First-principles data

Q: What does r²SCAN give for a Ga atom (neighbours O at 1.89, 1.90 and 1.90 Å; H at 1.88 Å; nearest metal Zn at 3.00 Å; 1.66 Å from the defect) with the most spin in its sphere at an O vacancy holding one H (charge 0; as H on metal; the missing O was bonded to 2 Ga and 1 Zn; nearest metals Ga at 1.7 Å, Ga at 2.0 Å, Zn at 2.2 Å, Ga at 3.3 Å and Ga at 3.3 Å) in amorphous In-Ga-Zn oxide (In:Ga:Zn = 1:4:1) (remark: not checked against measurements; a learned potential made the glass; it may ionize in a larger cell; this method's Ga and In couplings were 30 to 70% too small in two measured radicals; the isotropic part lacks core polarization; this form is never the stable one in HSE06)?
A: The isotropic ⁶⁹Ga hyperfine coupling is 2498 MHz, the principal ⁶⁹Ga hyperfine value (smallest in size) is 2451 MHz, the principal ⁶⁹Ga hyperfine value (middle in size) is 2457 MHz and the principal ⁶⁹Ga hyperfine value (largest in size) is 2586 MHz.